Calculated properties

tetragonal ScSiTi in P4/nmm, no. 129, (001) slab, 7.2 Å film | DFT-PBEsol | theoretical Eg: 0.00 eV
tetragonal Co2SnZr2 in P4/mbm, no. 127, (101) slab, 11.9 Å film | DFT-HSE06 | theoretical Eg: 0.00 eV
monoclinic InSe3Y in P21/m, no. 11 | DFT-PBEsol | theoretical Eg: 1.27 eV
tetragonal Ca4Sr3 in I4/mmm, no. 139, (101) slab, 9.0 Å film | DFT-PBEsol | theoretical Eg: 0.00 eV
Hf2Co2Zn, (010) film, about 10 Å thick (on the ordered crystal's own axes), with Fe for the outermost Co | DFT-PBEsol | theoretical Eg: 0.00 eV
CaRuNiGa2 in I-4m2 | DFT-HSE06 | theoretical Eg: 0.00 eV
monoclinic ClCsHORb in Cm, no. 8, (010) slab, 6.5 Å film | HSEsol | theoretical Eg: 3.86 eV
Mg5CdS6 in C2/m, (010) surface, 16.6 Å film | DFT-PBEsol | theoretical Eg: 1.39 eV